Calculated properties

At the rev-vdW-DF2 level, solid Sr(C11H14F6NO3)2 (C11H14F6NO3 has SMILES CCOCCOCCN=C(C=C([O-])C(F)(F)F)C(F)(F)F) (molecular crystal, space group P21, 4 formula units per primitive cell, hypothetical packing copied from the Ba analogue) shows an average Sr–O bond length of 2.628 Å, an average Sr–N bond length of 2.849 Å, a closest intermolecular F···H contact of 2.24 Å, a closest intermolecular C···H contact of 2.55 Å, a shortest intermolecular H···H distance of 2.12 Å and a closest intermolecular Sr···C contact of 4.01 Å.